First-principles data

With DFT-r2SCAN, we obtain for Pt_i in rutile TiO2 in P4_2/mnm, tetragonal a minimum Pt–O interatomic distance in charge state +4 of 1.97 Å and a minimum Pt–O interatomic distance in charge state +2 of 1.97 Å.